crystal & space group & system & theory & remark & γ_surf [J m⁻²] \\
\hline
BaFe2H6 & P6/mmm, hexagonal & (10-11)-oriented surface, 12.3 Å film & hybrid DFT (HSE06) & doubtful: it includes the strain energy of another functional's geometry & 0.47 \\
In2La6Sb & P-62m, hexagonal & (10-10)-oriented surface, 22.6 Å film & hybrid DFT (HSE06) & doubtful: it includes the strain energy of another functional's geometry & 0.91 \\
Ag2AlSc2 & Cmmm, orthorhombic & (100)-oriented surface, 8.8 Å film & PET-OMat-S (machine-learned potential) & - & 1.22 \\
CoIr3 & I4/mmm, tetragonal & (100)-oriented surface, 7.5 Å film & DFT (LDA) & doubtful: it includes the strain energy of another functional's geometry & 3.80 \\
ordered Zr0.5Ti0.5O2 & P-421m, tetragonal & (100)-oriented surface, 4.7 Å film & DFT-PBEsol & - & 0.92 \\
AsCu4 & I4/m, tetragonal & (110)-oriented surface, 8.2 Å film & PET-MAD-S 1.6 (machine-learned potential) & - & 0.19 \\
CuLaNiSi2 & P4/nmm, tetragonal & (100)-oriented surface, 8.2 Å film & optPBE-vdW & doubtful: it includes the strain energy of another functional's geometry & 1.49 \\
InRhSrZn & R3m, rhombohedral & (11-20)-oriented surface, 6.6 Å film & PET-OMAD-S (machine-learned potential) & - & 0.88 \\
C8La & P6/mmm, hexagonal & (10-11)-oriented surface, 6.3 Å film & PET-MAD-S 1.6 (machine-learned potential) & - & 0.97 \\
Al3N4Ti & I4/mmm, tetragonal & (100)-oriented surface, 4.1 Å film & optB88-vdW & doubtful: it includes the strain energy of another functional's geometry & 1.54 \\
NbPd2 & Immm, orthorhombic & (010)-oriented surface, 11.7 Å film & BLYP & doubtful: it includes the strain energy of another functional's geometry & 1.77 \\
AsHfRh & P-62m, hexagonal & (10-10)-oriented surface, 17.2 Å film & PET-MAD-S 1.6 (machine-learned potential) & - & 2.10 \\
Hg2SeTe & P-4m2 & (100) surface, 11.2 Å film & PET-MAD-S 1.6+D3(BJ) (machine-learned potential) & - & 0.30 \\
Ni4P2Yb & P42/mnm, tetragonal & (001)-oriented surface, 8.8 Å film & MACE-MPA-0 (machine-learned potential) & - & 1.85 \\
AlCCrTa & P63mc, hexagonal & (10-10)-oriented surface, 12.9 Å film & DFT-PBEsol & - & 3.13 \\
AsIn6P5 & C2, monoclinic & (100)-oriented surface, 18.8 Å film & DFT (r2SCAN) & - & 0.72 \\
LiNbO3-type MgO3Ti & R3c, rhombohedral & (11-20)-oriented surface, 10.1 Å film & HISS & doubtful: it includes the strain energy of another functional's geometry & 1.54 \\
Ag3Al & P-6m2, hexagonal & (11-20)-oriented surface, 4.3 Å film & AM05 & doubtful: it includes the strain energy of another functional's geometry & 1.37 \\
AuCl6Cs2Cu & I4/mmm, tetragonal & (100)-oriented surface, 7.1 Å film & DFT (r2SCAN) & - & 0.15 \\
Cd2MgSSe2 & Immm, orthorhombic & (100)-oriented surface, 7.8 Å film & PET-OMat-S (machine-learned potential) & - & 0.45 \\
Ba6CaMg & I4/mmm, tetragonal & (100)-oriented surface, 6.4 Å film & DFT (r2SCAN) & - & 0.31 \\
AgAuCu2Sn2 & Cmcm, orthorhombic & (010)-oriented surface, 12.6 Å film & r2SCAN+SOC & doubtful: it includes the strain energy of another functional's geometry & 0.62 \\
Fe2GeMn & Fm-3m, cubic & (110)-oriented surface, 7.9 Å film & DFT-PBEsol & doubtful & 2.32 \\
Ta2Nb2Ru & I4/mmm & (110) surface, 9.0 Å film & DFT-PBEsol & - & 2.68 \\